{"compound": "AgKBr2", "space_group": "P-3m1, #164", "system": "(10-10) slab, 7.3 Å thick", "method": "r2SCAN", "surface energy [J/m2]": 0.15}
{"compound": "marcasite-type ruthenium diantimonide", "space_group": "Pnnm, #58", "system": "(010) slab, 16.7 Å thick", "method": "r2SCAN", "surface energy [J/m2]": 1.20}
{"compound": "GaInO3", "space_group": "R-3, #148", "system": "(0001) slab, 9.4 Å thick", "method": "SevenNet-l3i5 (machine-learned potential)", "surface energy [J/m2]": 0.96}
{"compound": "Zr4HfSe10", "space_group": "R-3m, #166", "system": "(0001) slab, 15.0 Å thick", "method": "PET-MAD-S 1.6 (machine-learned potential)", "surface energy [J/m2]": 0.61}
{"compound": "Ta2HfGe2Si4", "space_group": "C222, #21", "system": "(001) slab, 13.4 Å thick", "method": "WC", "remark": "doubtful: it includes the strain energy of another functional's geometry", "surface energy [J/m2]": 2.71}
{"compound": "CuNiCoRu", "space_group": "I-4m2, #119", "system": "(100) slab, 5.3 Å thick", "method": "SevenNet-0 (machine-learned potential)", "surface energy [J/m2]": 1.84}
{"compound": "CdSnTe2", "space_group": "R-3m", "system": "(11-20) surface, 6.7 Å film", "method": "PET-OMAD-S (machine-learned potential)", "surface energy [J/m2]": 0.45}
{"compound": "Co", "space_group": "Fm-3m", "system": "(001) surface, 19.4 Å film", "method": "PBE", "surface energy [J/m2]": 2.49, "lab value": "Co (Fm-3m): mean surface energy = 1.95 J/m² (solid-vapour, near melting point)"}
{"compound": "TiIrO4", "space_group": "I-4m2", "system": "(100) surface, 3.9 Å film", "method": "SevenNet-l3i5 (machine-learned potential)", "surface energy [J/m2]": 0.52}
{"compound": "Si4CGe3", "space_group": "Cm, #8", "system": "(010) slab, 3.7 Å thick", "method": "LDA", "surface energy [J/m2]": 0.93}
{"compound": "AlInPSb", "space_group": "R3m, #160", "system": "(11-20) slab, 8.4 Å thick", "method": "PET-OMAD-S (machine-learned potential)", "surface energy [J/m2]": 0.42}
{"compound": "WTi5C6", "space_group": "C2/m", "system": "(100) surface, 12.8 Å film", "method": "LDA", "surface energy [J/m2]": 2.07}
{"compound": "Fe3Al", "space_group": "Fm-3m", "system": "(110) surface, 4.0 Å film", "method": "MEAM (force field)", "surface energy [J/m2]": 2.08}
{"compound": "FeBC", "space_group": "P6_3mc, #186", "system": "(10-10) slab, 4.7 Å thick", "method": "PBE", "remark": "doubtful: the cells may differ in a second way, such as a distortion that only some of them made, so their differences needn't come from the stated change", "surface energy [J/m2]": 1.64}
{"compound": "B1 yttrium nitride", "system": "(001) slab, 12.3 Å thick", "method": "PBEsol", "remark": "doubtful: it includes the strain energy of another functional's geometry", "surface energy [J/m2]": 1.15}
{"compound": "LiBeP", "space_group": "P4/nmm", "system": "(100) surface, 7.2 Å film", "method": "PBE", "surface energy [J/m2]": 0.71}